Calculated properties

Compound, Symmetry, Method, Remark, E_form [eV atom⁻¹]
orthorhombic HfNiGe₂Si₂, F222, DFT (PBE), -, -0.07
rhombohedral BiSb, R3m, r2SCAN+rVV10, doubtful: it includes the strain energy of another functional's geometry, -0.01